Simulation summary

1. Pd₄Cr (I4/m), (001) face, 3.9 Å film: PBEsol (remark: not the ground state) surface formation energy 1.92 J/m²
2. In₂PtRhBa (P4/nmm): r²SCAN+SOC average DOS within approximately ±0.4 eV of the Fermi level 0.456 states/eV per atom
3. Mg2Si (P4/nmm), (100) surface, 8.3 Å film: mBEEF average DOS within approximately ±0.2 eV of the Fermi level 0.134 states/eV per atom
4. PdPt₂Si₄ (R3̄m), (112̄0) face, 9.6 Å film: r2SCAN average DOS within approximately ±0.2 eV of the Fermi level 0.271 states/eV per atom
5. A15 Nb₃Si (Pm3̄n), Ca at the Nb position, 1 in 24: r²SCAN+SOC average DOS within approximately ±0.4 eV of the Fermi level 0.911 states/eV per atom
6. Sn₂Ge₃Te₅ (Cm): vdW-DF-cx calculated smallest direct gap 0.321 eV
7. NpI3 (Cmcm), sheet, 3 layers: rVV10+SOC maximum local spin moment 3.712 Bohr magnetons, maximum absolute site-resolved orbital moment m_orb 3.068 Bohr magnetons
8. MgLa2Cu3Zn4 (P-4m2), neutral Cu vacancy (8-fold site), 30-atom cell, from the pure elements: MACE-MPA-0 (machine-learned potential) formation energy 0.85 eV